Simulation summary

Si2N2O [Cmc21], Ni migration by the interstitial mechanism, path: the lowest for long-range travel along one line, charge +1
functional: r2SCAN meta-GGA
remark: a rival form or path lies close; the supercell may bias an open shell's anisotropy; not checked against measurements
slope of the migration barrier with tensile biaxial strain in the (001) plane: -63 meV/%
slope of the migration barrier with tensile strain under uniaxial stress along [100]: 7 meV/%